Simulation summary

| formula | symmetry | case | method | remark | result | observed |
|---|---|---|---|---|---|---|
| Sn$_2$FeNbO$_6$ | P4/mmm | at 1.5 GPa | WC | - | magnetic moment per atom 0.4 μB per atom | - |
| PbGe$_3$ | Cmcm | - | PET-OMat-S (machine-learned potential) | - | mean atomic volume 29 A^3/atom | - |
| CdSnS$_2$ | P4/nmm | - | DFT (LDA) | - | formation energy from the elements -0.3 eV/atom | - |
| Pb$_2$SnSe$_2$Te | I4mm | -0.75% uniaxial strain parallel to [100] | DFT-PBEsol | - | mean atomic volume 29 A^3/atom | - |
| GaAlN$_2$ | P3m1 | +1.5% (11$\bar{2}$0) biaxial strain, out-of-plane dimension fixed | DFT-PBE | - | harmonic average of the effective mass of holes over crystal directions 0.591 mₑ; energy relative to the unstrained structure 6.597 meV atom⁻¹; average of the two in-plane principal stresses (tension taken as positive) 6.283 GPa | - |
| AuPZr2O6 | P4/mmm | - | MACE-MPA-0 (machine-learned potential) | - | mean atomic volume 14 A^3/atom | - |
| MnZn | Pm$\bar{3}$m | - | RPBE | - | density of states within about 0.2 eV of the Fermi energy 0.766 states/eV per atom; Fermi-surface average of v$_F$ 3.813 10⁵ m/s; spin polarisation in the vicinity of the Fermi level -49.80 %; maximum spin magnetic moment on a single atom 3.552 Bohr magnetons | Mn0.50Zn0.50 (alloy, β1, CsCl type, Pm-3m): ordered moment 3.4 μB (for Mn, canted, total Mn moment, neutron diffraction) |
| NbWSe4 | P-6m2 | - | optB88-vdW | - | mean atomic volume 22 A^3/atom | - |
| CdZn$_3$S$_2$Te$_2$ | Cmm2 | - | Stillinger-Weber (force field) | - | mean atomic volume 25 A^3/atom | - |
| Te$_2$GeO$_6$ | P2$_1$/c | +2% uniaxial strain parallel to [001] | DFT-PBEsol | - | lattice parameter along the a axis 5.251 Å; unit-cell edge length b 6.763 Å; unit-cell parameter c 9.092 Å; density ρ 5.288 g/cm^3; nearest-neighbor distance averaged over all atoms 1.900 Å; min. Ge–1NN distance 1.894 Å | - |
| MnTi$_2$PbO$_6$ | R3 | - | DFT-PBEsol | - | magnetic moment per atom 0.5 μB per atom | - |
| Hf$_2$Pt$_2$S$_7$Se | Cm | - | DFT-PBEsol | - | theoretical band gap 0.5 eV | - |
| LiAgCuTe$_2$ | C2/m | - | DFT-PBE | doubtful: it includes the strain energy of another functional's geometry | formation energy from the elements -0.1 eV/atom | - |
| B2 MgAg | - | - | DFT-r2SCAN | without LO-TO splitting | highest optical phonon frequency at Γ 207 cm^-1 | - |
| In$_6$Ga$_2$Te$_3$Se$_5$ | Pm | +2% (001) biaxial strain, out-of-plane dimension fixed | r²SCAN+D3(BJ) | - | nearest-neighbor distance averaged over all atoms 2.654 Å; min. Ga–1NN distance 2.523 Å; first-shell Ga bond distance (max.) 2.683 Å | - |
| rutile GeO$_2$ | P4$_2$/mnm | +0.8% uniaxial strain parallel to [100] | HSE06@PBE | - | theoretical band gap 2.9 eV | unstrained GeO2 (rutile, P42/mnm): band gap 4.68 eV |
| Ga2TeSe | P-3m1 | +0.75% uniaxial strain along [1-100] | MACE-MPA-0+D3(BJ) (machine-learned potential) | without LO-TO splitting | highest optical phonon frequency at Γ 271 cm^-1 | - |
| MnAs2O6 | P-31m | -2.4% uniaxial strain along [11-20] | r²SCAN+rVV10 | - | maximum spin magnetic moment on a single atom 4.582 Bohr magnetons | - |
| PdCo$_2$B | Pnma | - | SCAN | - | theoretical band gap 0.0 eV | - |
| SnGeO4 | P21/c | -0.8% biaxial strain in the (001) plane | DFT-PBEsol | - | mean atomic volume 10 A^3/atom | - |
| TaSi$_7$C$_8$ | P3m1 | - | PET-OMat-S (machine-learned potential) | - | formation energy from the elements -0.2 eV/atom | - |
| Cu$_2$MnV$_3$O$_8$ | P31c | - | PBE+U | - | formation energy from the elements -2.0 eV/atom | - |
| NaCdSb | Pnma | biaxial ε$_∥$ = -1.2%, (100) plane | DFT-r2SCAN | - | lattice parameter along the a axis 8.056 Å; unit-cell edge length b 4.687 Å; unit-cell parameter c 8.421 Å; density ρ 5.372 g/cm^3; nearest-neighbor distance averaged over all atoms 2.975 Å; min. Cd–1NN distance 2.866 Å | - |
| HfSi$_6$C$_7$ | R3m | - | DFT-PBE | doubtful: it includes the strain energy of another functional's geometry | formation energy from the elements -0.2 eV/atom | - |
| 1T-PtTe$_2$ | - | biaxial ε$_∥$ = +1%, (10$\bar{1}$0) plane | rev-vdW-DF2 | - | lowest Γ-point phonon frequency excluding acoustic modes (imaginary reported as negative) 101.8 cm^-1 | - |
| ZnHfO$_3$ | R3c | [11$\bar{2}$0], [0001] shear strain component = +1.5% | DFT-PBEsol | - | nearest-neighbor distance averaged over all atoms 2.001 Å; min. Zn–1NN distance 1.988 Å; first-shell Zn bond distance (max.) 1.999 Å | - |
| nickeline (NiAs) | P63/mmc | - | DFT (LDA) | - | density of states within about 0.2 eV of the Fermi energy 0.561 states/eV per atom; Fermi-surface average of v$_F$ 5.788 10⁵ m/s | - |
| HfZrC$_2$ | P4/mmm | - | LAK | - | density of states within about 0.4 eV of the Fermi energy 0.123 states/eV per atom | - |
| Nb$_2$S$_5$ | I4/mmm | at 4 GPa | DFT-PBE | - | density of states within about 0.2 eV of the Fermi energy 0.399 states/eV per atom | - |
| AuGaTe$_2$ | P4/nmm | - | DFT-PBE | - | lattice parameter along the a axis 4.135 Å; unit-cell parameter c 11.67 Å; density ρ 8.687 g/cm^3; nearest-neighbor distance averaged over all atoms 2.888 Å | - |
| YGa2AlN4 | P-42m | - | DFT (LDA) | - | harmonic average of the effective mass of holes over crystal directions 1.220 mₑ | - |
| Ca2FeNiO6 | P4/mmm | - | PET-OMat-S (machine-learned potential) | - | polycrystalline shear modulus in the Voigt-Reuss-Hill approximation 62.05 GPa; polycrystalline Young's modulus (Hill) 158.8 GPa; elastic constant C$_{11}$ 229.4 GPa; elastic constant C$_{12}$ 67.00 GPa; elastic constant C$_{13}$ 67.90 GPa; elastic constant C$_{33}$ 218.7 GPa | - |